Computed values

We ran r2SCAN+rVV10//rev-vdW-DF2 on the elementary step H₂O* ⟶ OH* + H* on a Ru(101̄5) surface precovered with 4-isopropyltoluene at 0.6 nm⁻² (1.69 nm² cell, cymene: p-cymene) (remark: the same calculation in rev-vdW-DF2 missed its lab check on clean surfaces' barriers; the search may have missed a lower arrangement of the layer) and found that its activation energy (Ea) relative to the adsorbed reactant state is 0.71 eV and its transition-state energy relative to the separately adsorbed products is 1.71 eV.
When the reaction Ti(N(CH3)2)2Cl2* → Ti(CH3NCH2)(N(CH3)2)Cl2* + H* on Si/Ti-terminated Ti5Si3(0001) is calculated with optB88-vdW//rev-vdW-DF2 (remark: the same calculation in rev-vdW-DF2 missed its lab check; the program warned about an electronic state; the barrier may be far too high, as the path may not begin at the reactant's lowest pose; it probably has a faster way to split), the activation energy (Ea) relative to the adsorbed reactant state is 0.59 eV and the energy of the activated complex relative to the reactant in the gas phase is -2.87 eV.
We ran RPBE//rev-vdW-DF2 on the reaction Si3H8* → SiH3SiHSiH3* + H* on Si-terminated CoSi2(111) precovered with 1.3 iPr-amd per nm² (1.49 nm² cell, iPr-amd: N,N'-diisopropylacetamidinate) (remark: the reactant is unbound in this method, so this means little) and found that its activation energy (Ea) relative to the adsorbed reactant state is 2.04 eV.
We ran RPBE//rev-vdW-DF2 on dissociation of adsorbed C₂H₆ into 2 adsorbed CH₃ on Pt(111) (remark: the reactant is unbound in this method, so this means little) and found that its activation energy (Ea) relative to the adsorbed reactant state is 2.65 eV.
When the reaction Ir(MeCp)(cod)* → Ir(MeCp)* + cod* on Ir(111) precovered with 1.2 (MeCp) per nm² (1.61 nm² cell, cod: 1,5-cyclooctadiene) is calculated with RPBE//rev-vdW-DF2 (remark: a lower path, on which other bonds change too, may exist; DFT didn't follow the whole path; the reactant is unbound in this method, so this means little), the activation energy (Ea) relative to the adsorbed reactant state is 2.94 eV.
When the reaction Si3H8* → SiH3SiH2* + SiH3* on Ru/Si-terminated CsCl-type RuSi(110) precovered with 7.2 Cl per nm² (slab area 0.97 × 10⁻¹⁴ cm² per cell) is calculated with r2SCAN+rVV10//rev-vdW-DF2 (remark: the same calculation in rev-vdW-DF2 missed its lab check on clean surfaces' barriers; the surface itself rearranges; the layer rearranges into a higher form than its reference, and a lower one may exist; it may split as it lands; only an estimate, as no saddle converged), the activation energy (Ea) relative to the adsorbed reactant state is 0.68 eV.
When the reaction CHNH* → CNH* + H* on Al/Cu-terminated θ-CuAl2(101) is calculated with r2SCAN+rVV10//rev-vdW-DF2 (remark: the same calculation in rev-vdW-DF2 missed its lab check), the activation energy (Ea) relative to the adsorbed reactant state is 1.64 eV.
When the elementary step HCHO* → CH₂* + O* on Mo(110) precovered with 2.3 cyclopentadienyl groups per nm² (slab area 1.75 × 10⁻¹⁴ cm² per cell) is calculated with RPBE//rev-vdW-DF2, the activation energy (Ea) relative to the adsorbed reactant state is 0.50 eV and the transition-state energy relative to the separately adsorbed products is 1.94 eV.
When the reaction CHCHCHC* → CCHCHC* + H* on Al-terminated Ni2Al3(10-11) is calculated with r2SCAN+rVV10//rev-vdW-DF2 (remark: the same calculation in rev-vdW-DF2 missed its lab check), the activation energy (Ea) relative to the adsorbed reactant state is 1.73 eV.
When CH₃C(CH)NC(CH₂)NC(CH₂)CH₂* → CH₃C(C)NC(CH₂)NC(CH₂)CH₂* + H* on Al/Cu-terminated η2-CuAl(001) (axes b < c < a) is calculated with RPBE//rev-vdW-DF2, the activation energy (Ea) relative to the adsorbed reactant state is 1.76 eV.
When the reaction Al(CH3CH(CH2)CH3)Cl2* → Al(CH3CH(CH2)CH3)Cl* + Cl* on Al-terminated D023-ZrAl3(110) is calculated with r2SCAN+rVV10//rev-vdW-DF2 (remark: the same calculation in rev-vdW-DF2 missed its lab check), the activation energy (Ea) relative to the adsorbed reactant state is 0.15 eV and the energy of the activated complex relative to the reactant in the gas phase is -2.03 eV.
We ran optB88-vdW//rev-vdW-DF2 on the surface reaction Rh(hfac)(CO)₂* -> Rh(hfac)(CO)* + CO* over the (211) facet of Rh precovered with 5.6 O per nm² (1.78 nm² cell, hfac: hexafluoroacetylacetonate) (remark: the same calculation in rev-vdW-DF2 missed its lab check on clean surfaces' barriers) and found that its activation energy (Ea) relative to the adsorbed reactant state is 0.20 eV and its energy of the activated complex relative to the reactant in the gas phase is -1.99 eV.